Calculated properties

Within DFT-r2SCAN, Mo15Si2Sb10 [C2/m, no. 12] (well-separated dopants) is found to have a minimum distance between the two silicon atoms of 4.903 Å.

Within DFT-r2SCAN, La8SiSb5Bi2 [Ibam, no. 72] (small pair separation) is found to have a minimum distance between the two silicon atoms of 4.625 Å.